compound & case & theory & kinetic energy of the Pt along the normal (at 204.23 fs) [eV] & kinetic energy of the Pt along the normal (at 270.23 fs) [eV] \\
\hline
clean Pt(111) & recoil ejection of Pt from the surface, outermost Pt atom (9 Pt–Pt bonds to the surface) given a recoil energy of 7.781 eV along the outward normal, 0.80 nm² cell, 0 K, single trajectory & r²SCAN molecular dynamics & 0.73 & 0.46 \\